DFT results

r2SCAN run on Sc2Ni4Zn5 (Fmmm, #69) finished: density of states at the Fermi level = 0.59 per eV per atom
r2SCAN run on Mg6In5Ge (P2/m) finished: density of states at the Fermi level = 0.35 per eV per atom
r2SCAN+rVV10 run on AgAuSb4 (P2_1/c, #14) finished: density of states at the Fermi level = 0.41 per eV per atom
r2SCAN run on Y4RuPt3 (P4/mmm, #123) finished: density of states at the Fermi level = 0.41 per eV per atom